First-principles data

Calculations on Co substituting for Al at the Σ9 (221)[1-10] symmetric tilt grain boundary in CsCl-type RuAl (3.75 solute atoms per nm²) with DFT (PBEsol) yield a magnetic moment of the Co solute of 1.22 μB.